First-principles data

According to HSE03, a slab cut parallel to the (110) plane of Hf3RhCu2 (t_film ≈ 9 Å, surface ∥ parent {110}_cubic) has a work function of 4.0 eV. According to r²SCAN, the Zn_{Ag} defect in Pt3Ag (I4/mmm) (on 1 of 8 sublattice sites) has a density of states within about 0.4 eV of the Fermi level of 1.000 states/eV per atom.